DFT results

Ti3PtSi4 in Pm, no. 6 was studied in MS2, where its theoretical VBM–CBM gap equals 0.0 eV.
A two-dimensional (2D) nanosheet of cobalt dichloride (CoCl2) (+0.75% uniaxial strain along a shortest lattice vector) was studied in HSE03, where its theoretical VBM–CBM gap equals 3.6 eV.
Within DFT-PBE, Ge3Si3N8 in P-6, no. 174 (at 20 GPa) is found to have a theoretical VBM–CBM gap of 3.8 eV.
Ba2SrHf3O9 in Cmmm, no. 65 was studied in DFT-PBEsol, where its theoretical VBM–CBM gap equals 3.5 eV.